Computed values

tetragonal Ti$_3$Ru$_2$Fe (P4/mmm, #123), point defect Mn$_\text{Ru}$, doped with 12.5% manganese by LDA (remark: doubtful: the average over energy may be far from the value at the Fermi level itself, and can even change the other way) => density of states within about 0.4 eV of the Fermi energy 0.421 states/eV per atom
orthorhombic Sn$_2$SSe$_2$Te (Imm2, #44) by HSE06 => density of states within about 0.4 eV of the Fermi energy 0.138 states/eV per atom
orthorhombic Zr$_3$GaN (Cmcm, #63) by LDA => density of states within about 0.4 eV of the Fermi energy 0.615 states/eV per atom
rhombohedral Mg$_4$Au$_3$Cu (R$\bar{3}$m, #166), point defect Mg$_\text{Cu}^{×}$, simulation box of 32 atoms by r2SCAN => density of states within about 0.4 eV of the Fermi energy 0.282 states/eV per atom
orthorhombic TiSiGe (Fdd2, #43), point defect V$_\text{Ti}^{×}$, simulation box of 36 atoms by PBEsol => density of states within about 0.4 eV of the Fermi energy 0.429 states/eV per atom
Hf8C4N3 (C2/m), Ti substituting for Hf (next to 4 C and 1 N), 1 in 16 by BEEF-vdW => density of states within about 0.4 eV of the Fermi energy 0.254 states/eV per atom
cubic MgPt$_7$ (Fm$\bar{3}$m, #225) by LDA => density of states within about 0.4 eV of the Fermi energy 1.034 states/eV per atom
tetragonal La$_2$RuAgC (P4/mmm, #123) by HSE06 => density of states within about 0.4 eV of the Fermi energy 0.405 states/eV per atom